DFT results

Formula, Symmetry, Functional, Result
AlMg5Pd6, Immm, DFT (r2SCAN), unscreened Drude plasma energy 7.08 eV; minimum Drude plasma frequency over polarization directions 6.84 eV; position of the lowest plasmon resonance 15.06 eV; negative of the ratio of the real to the imaginary part of the permittivity at 633 nm 1.4; fraction of incident sunlight absorbed by an opaque specimen 24 %; light transmittance τv of a 10 nm layer 48 %
Ba2Cu2UTe5, C2/m, r2SCAN+rVV10, principal component of the electric field gradient at the barium site 4.83 ×10²¹ V/m²; Ba-site field-gradient asymmetry parameter 0.23; magnitude of CQ(Ba) 27.5 MHz; frequency of the uppermost Ba NQR line 13.9 MHz; principal component of the electric field gradient at the copper site 1.53 ×10²¹ V/m²; Cu-site field-gradient asymmetry parameter 0.15
Ba4Bi5Ge2, P2/m, r2SCAN+rVV10, atomic volume 35 Å^3/atom
C2Hf4Zn, Cmcm, DFT (r2SCAN), imaginary part of the interband dielectric function at 0.5 eV 33; imaginary part of the interband dielectric function at 0.75 eV 31; imaginary part of the interband dielectric function at 1 eV 25; imaginary part of the interband dielectric function at 1.25 eV 20; imaginary part of the interband dielectric function at 1.5 eV 18; imaginary part of the interband dielectric function at 2 eV 12
Cs6V3Br14, P3, r2SCAN+U+rVV10, distance to the convex hull 104 meV per atom; ρ 3.79 g/cm³
Ba8In6O17, C2/m, DFT (r2SCAN), electron effective mass 0.43 m_e
Ge3PdY, P2/m, DFT (r2SCAN), distance between the nearest palladium and germanium atoms 2.41 angstrom; Ge–Ge nearest-neighbor distance 2.47 angstrom; distance between the nearest yttrium and germanium atoms 3.13 angstrom
AsFrRb2, Cmcm, r2SCAN+rVV10, L* 57; CIELAB a* 6; CIELAB yellow-blue coordinate b* 0.00; colour coordinate C* (CIELAB) 6